HSE06@PBE run on NaBiF6 (Fm-3m), (001) surface, 8.6 Å film finished: valence band maximum below the vacuum level = 11.92 eV
PBE run on hexagonal NaSrP (P-62m) finished: unit-cell parameter a = 7.701 angstrom, c-axis lattice parameter = 4.498 angstrom, ρ = 3.053 g/cc, average nearest-neighbor distance = 3.024 angstrom, shortest interatomic distance d_min = 2.920 angstrom
PBEsol run on tetragonal ordered Ta0.5Nb0.5C (P4/mmm) finished: D(E) averaged from about 0.4 eV below to about 0.4 eV above EF = 0.334 states/eV per atom
LDA run on tetragonal rhenium nitride tetrachloride (ReNCl4) (I4), S_N defect, 1 in every 4 substituted finished: net spin magnetisation per cell = 0.930 μB, largest atomic spin magnetic moment = 0.259 μB